Computed values

When an unsupported 8-cation-layer HfO2 (110) slab cleaved from the monoclinic P21/c phase (ε∥ = +3% (biaxial), no surface passivation) is calculated with LDA on r²SCAN+rVV10 geometries (remark: not checked against measurements), the γ_surf (mean of both faces, relative to the equally strained crystal) is 1.6 J m⁻², the E_rel (ref. bulk m-phase, P21/c, at zero strain) is 609.2 meV per cation, the parent-crystal energy at the film's strain, referenced to the bulk monoclinic P21/c phase at zero strain is 102.1 meV per cation and the magnitude of the vacuum-level offset between the two faces is 0.00 eV.
When a freestanding Hf0.5Zr0.5O2 membrane with (010) faces and 6 cation layers, derived from the polar oIII polymorph (Pca2_1) (polar axis: c, ordering: alternate Hf and Zr planes, adsorbate loading per face: 2 HCl per 27 Å²) is calculated with r²SCAN on r²SCAN+rVV10 geometries (remark: not checked against measurements), the γ_surf (mean of both faces, relative to the crystal and free HCl at 0 K) is -0.3 J m⁻², the ΔE vs. bulk m-phase (P21/c) and free HCl at 0 K is -15.1 meV per cation, the ΔE_bulk of the parent phase relative to the m-phase (P21/c) is 54.6 meV per cation and the E_ads per HCl on the clean slab (negative if exothermic) is -1.835 eV.
When a free-standing (100) film of 6 cation layers cut from monoclinic (P21/c) ZrO2 (with 1 × (O replaced by 2 F) on each face per 28 Å² cell) is calculated with r²SCAN on r²SCAN+rVV10 geometries (remark: not checked against measurements), the γ_surf (mean of both faces, relative to the crystal and free HF and H2O at 0 K) is 0.3 J m⁻², the energy above the monoclinic bulk (space group P21/c), with HF and H2O referenced to the free molecules at 0 K is 88.8 meV per cation, the energy of the exchange reaction between the bare film and HF, evolving H2O, per O replaced by 2 F (negative if exothermic) is -2.459 eV and the magnitude of the vacuum-level offset between the two faces is 0.01 eV.
When the (10-11) surface plane of Ru in P6_3/mmc (unreconstructed, terrace cut so that the smaller interplanar distance is outermost) is calculated with RPBE on rescaled PBEsol geometries (remark: not checked against measurements), the γ_surf is 2.7 J m⁻².
We ran r²SCAN+rVV10 on rescaled PBEsol geometries on the (3 -1 1) surface of Rh in Fm-3m (unreconstructed, vicinal to (100)) (remark: not checked against measurements) and found that its γ_surf is 3.1 J m⁻².
We ran one-shot HSE06 on r²SCAN+rVV10 orbitals and geometries on an unsupported (100) nanosheet of 5 cation layers taken from the Pbcn polymorph of TiO2 (isostructural with α-PbO2) (indexed with a = 4.5 Å, b = 5.5 Å, c = 4.9 Å, no adsorbates) (remark: not checked against measurements) and found that its γ_surf (mean of both faces) is 1.3 J m⁻².
We ran r²SCAN+rVV10//rev-vdW-DF2 on the (100) surface plane of CoSi in P2_13 (outer planes as cut: Co/Si/CoSi/Co at depths of 0.0/0.1/0.9/2.2 Å) (remark: not checked against measurements) and found that its γ_surf is 2.3 J m⁻².
When a substrate-free film of 11 cation planes cut parallel to (210) from a halite-type MgO crystal (Fm-3m) (bare surfaces) is calculated with one-shot HSE06 on r²SCAN+rVV10 orbitals and geometries (remark: not checked against measurements), the γ_surf (mean of both faces) is 1.7 J m⁻² and the energy relative to the bulk rock salt (Fm-3m) phase is 387.3 meV per cation.
When an unsupported (001) slab of rutile GeO2 (space group P42/mnm) containing 13 cation layers (bare surfaces) is calculated with PBEsol on r²SCAN+rVV10 geometries (remark: not checked against measurements), the γ_surf (mean of both faces) is 2.2 J m⁻², the formation energy from the bulk rutile polymorph (P42/mnm) is 402.2 meV per cation and the magnitude of the vacuum-level offset between the two faces is 0.00 eV.